- clean W(110), MoCl5 adsorbed on a full inhibitor layer of 1,2-ethanedithiol (bound by ethanedithiol → C2H5S2* + ½ H2; 3.4 per nm²), less one molecule per cell,, 1.48 nm² cell: r2SCAN+rVV10 (remark: the inhibitors move aside, over an unknown barrier) nearest-neighbor distance from the molecule's Cl to surface W 2.50 angstrom, nearest-neighbor distance from the molecule's Mo to surface W 2.53 angstrom, z-position of the precursor Mo relative to the top heavy atom of the undisturbed layer -1.2 angstrom, net Bader charge on the adsorbed molecule -1.97 e